DFT-LDA gives CoPtNi3Cu2Al7 [Amm2] (remark: doubtful: it includes the strain energy of another functional's geometry) a Co2Ni3Cu2Al7–Pt2Ni3Cu2Al7 mixing energy (Amm2 endmembers as reference) of 5.559 meV per atom.